We ran PW91 on MoTaS4 [Cm] (-1.5% biaxial strain in the (100) plane) and found that its near-Fermi-level density of states (DOS, window half-width ≈ 0.2 eV) is 0.471 states/eV per atom. We ran GGA-PBE on SnHg5 [R32] (+1.5% uniaxial strain along [0001]) and found that its near-Fermi-level density of states (DOS, window half-width ≈ 0.2 eV) is 0.346 states/eV per atom. When V2O5 [Cmmm] (on the lattice of Ta2O5) is calculated with GGA-PBE, the near-Fermi-level density of states (DOS, window half-width ≈ 0.2 eV) is 0.326 states/eV per atom. We ran LAK on ordered Ta2.5Nb0.5Sb [P-4m2] (+1% biaxial strain in the (001) plane) and found that its near-Fermi-level density of states (DOS, window half-width ≈ 0.2 eV) is 0.347 states/eV per atom, its strain energy E_s is 4.751 meV atom⁻¹ and its average in-plane stress (tensile positive) is 4.062 GPa.